elementary step Si$_2$H$_6$* → SiH$_3$SiH$_2$* + H* on Cl-covered Mo(110) with 8.9 preadsorbed Cl atoms per nm², lateral cell area: 1.12 nm² by harmonic transition-state theory on optB88-vdW//rev-vdW-DF2 (remark: the same calculation in rev-vdW-DF2 missed its lab check on clean surfaces' barriers; an adsorbed state may be short-lived; the layer rearranges into a higher form than its reference, and a lower one may exist; the barrier may be far too high, as the top wasn't joined to the reactant; getting through the layer probably has a higher barrier; no saddle, as the path falls straight to the products) => log10(k$_1$/s⁻¹), forward step, T = 200 °C 1.4, log10(k$_1$/s⁻¹), forward step, T = 300 °C 2.9, log10(k$_1$/s⁻¹), forward step, T = 400 °C 4.0
nickel (Fm-3m), pure shear stress on the (001) plane in the [100] direction by GGA-PBEsol => E$_{strain}$ at shear strain γ = 1.4% 1.0 meV/atom, E$_{strain}$ at shear strain γ = 3.5% 5.9 meV/atom, E$_{strain}$ at shear strain γ = 7% 22.4 meV/atom, E$_{strain}$ at shear strain γ = 10.5% 45.9 meV/atom, E$_{strain}$ at shear strain γ = 12.2% 58.8 meV/atom, E$_{strain}$ at shear strain γ = 14% 71.2 meV/atom
amorphous In-Ga-Zn-O (In:Ga:Zn = 5:1:3), O atom (bonded to 2 In and 2 Zn at 1.97 to 2.19 Å), sample 3, generated by quenching, no defect introduced by HSE06 on r2SCAN geometries (remark: such values missed their lab check; a learned potential made the glass) => C_Q(¹⁷O) 1.57 MHz
ZnEt2 adsorbed on Si0.5Ge0.5(100)-(2×1), with one Cl on each dimer atom, coverage 0.82 per nm², reacted: split into ZnC2H5Cl (with Cl from the surface, on Cl) and C2H5 (on Ge), 1 Zn-C bond opened by rev-vdW-DF2//r2SCAN+rVV10 (remark: not checked against measurements; one random arrangement of the alloy; other products may be lower) => reactive chemisorption energy, gas-phase reference (negative = exothermic) -1.43 eV
CHF$_3$ on hydroxylated wz-ZnO(10-10) (3.0 terminal OH, 3.0 bridging OH, 3.0 H$_2$O per nm²), molecular adsorbate, areal density 0.75 nm⁻² by r2SCAN+rVV10 (remark: not checked against measurements) => adsorption energy, negative when adsorption is favourable -0.36 eV
three-step thermal ALD of NiAl on the Al/Ni-terminated (110) surface of NiAl with Ni(CO)$_4$, Al(N(CH$_3$)$_2$)3 and H$_2$ dosed in that order, doses: 10 Pa for 2 s then 100 Pa for 10 s then 100 Pa for 10 s, with 5 s purges by a mean-field microkinetic model on rev-vdW-DF2 (worse than guessing on published processes) (remark: this model missed its lab check; growth from the precursor alone may be false; the model has no sink for the precursor's carbon, so any that stays limits growth; unlimited, CVD-like growth from an endless supply of gas, off the film's composition, with solid C favoured) => net GPC (Al, 100 °C) 0.050 atoms/nm², net GPC (Ni, 100 °C) 3.4 atoms/nm², net GPC (Al, 200 °C) 12 atoms/nm², net GPC (Ni, 200 °C) 570 atoms/nm²
reaction Ir(C2H4)2(acac)* + H* → Ir(C2H4)2* + Hacac* on Ir(111), Hacac: acetylacetone (enol), acac: acetylacetonate by harmonic transition-state theory on optB88-vdW//rev-vdW-DF2 (remark: the same calculation in rev-vdW-DF2 missed its lab check on barriers; only an estimate, as no saddle converged) => log10 of the forward rate constant in s⁻¹ at 200 °C, per site at unit coverages 10.6, log10 of the forward rate constant in s⁻¹ at 300 °C, per site at unit coverages 11.2, log10 of the forward rate constant in s⁻¹ at 400 °C, per site at unit coverages 11.6, log10(k$_{rev}$/s⁻¹) at 300 °C, per site at unit coverages 8.1
the reaction NiCp(NO)(g) + 2 SiH4(g) → NiSi2(s) + 1/3 CpH(g) + 2/3 C2H2(g) + HCN(g) + CO(g) + 13/3 H2(g) by ωB97M-V with measured sublimation enthalpies and rev-vdW-DF2's formation energy of the solid (remark: this method missed its lab check) => heat of reaction at 298 K (ΔH) -1.84 eV
diamond cubic elemental silicon, substitutional tin neighboring a nitrogen interstitial defect, charge 0, spin 1/2, about Cs symmetry, nucleus: Si with 3 Si at 2.34 to 2.37 Å and 1 Sn at 2.64 Å, 5.77 Å from the atom with the most spin by PBEsol on HSE06 geometries (remark: sensitive to the k-mesh; the isotropic part lacks core polarization) => isotropic hyperfine constant a(²⁹Si) -78.1 MHz, ²⁹Si dipolar hyperfine coupling T (A∥ = a$_{iso}$ + 2T) -7.09 MHz
gas-phase reaction CuCp(NCMe) → CuCp + MeCN, NCMe: acetonitrile by ωB97M-V//PBE0-D3(BJ) in PySCF (remark: this method missed its lab check; unsure, as CCSD(T) disagrees) => reaction enthalpy for bond cleavage at 298 K 123.6 kJ/mol
gaseous ZnCl2, name: zinc dichloride by CCSD(T)//ωB97X-D3(BJ) => vertical IE 11.80 eV
gas-phase reaction Sc(Me-amd)3 → Sc(Me-amd)2 + Me-amd, Me-amd: N,N'-dimethylacetamidinato by a collision-limit estimate on r2SCAN-D4//PBE0-D3(BJ) (remark: not checked against measurements) => log10 of an upper bound on the high-pressure rate constant in s⁻¹ at 200 °C -27.0, log10 of an upper bound on the high-pressure rate constant in s⁻¹ at 300 °C -18.7, log10 of an upper bound on the high-pressure rate constant in s⁻¹ at 400 °C -12.8